Computed values

Compound	Symmetry	Case	Method	Formation energy [eV/atom]
SnZr2SiO8	Cmm2	-	PBEsol	-2.7
rhombohedral ordered GaP0.375As0.625	R3m, rhombohedral	-	PET-MAD-S 1.6+D3(BJ) (machine-learned potential)	-0.5
Ga3P2As	Cm	Cm order	PET-OMat-S (machine-learned potential)	-0.4
cubic ordered AlAs0.75P0.25	P-43m, cubic	-	MACE-MPA-0 (machine-learned potential)	-0.5